Computed values

When a neutral vanadium antisite on the iron site (site 2 of 6) in VFe14Ir (Cmmm) (supercell size: 32 atoms, reference: pure elements) is calculated with vdW-DF2 (remark: doubtful: it includes the strain energy of another functional's geometry), the E_f is -0.4 eV.